Within rev-vdW-DF2//r2SCAN+rVV10, the reaction O-TaCl4* + Si2H6 → O-TaHCl3* + SiH2(SiH3)Cl (ligand swap with a co-reactant; following O-H* + TaCl5 → O-TaCl4* + HCl; the grafted Ta is bonded to one O and one OH of the surface) on hydroxylated α-cristobalite SiO2(101) with 4.9 single silanols per nm² (1.63 nm² surface cell) (remark: not checked against measurements) is found to have an activation barrier (from the adsorbed state) of 1.05 eV, a transition-state energy (relative to the separated reactants) of 0.60 eV, a reverse barrier (from the adsorbed products) of 0.35 eV and an overall barrier (largest rise from any state to a later one, desorption included) of 1.08 eV.
The reaction Cl* + H* → HCl(g) (recombinative desorption; both atoms leave one Si atom) with both atoms from the first of two neighbouring top atoms that aren't dimerised (SiH-Cl and SiH-H) on otherwise H-terminated Si(001)-2×1 with +1.5% in-plane strain (2.44 nm² surface cell) was studied in RPBE//r2SCAN+rVV10 (remark: r2SCAN+rVV10 missed its lab check on barriers), where its activation barrier equals 2.36 eV and its reverse barrier (from the adsorbed products) equals 0.48 eV.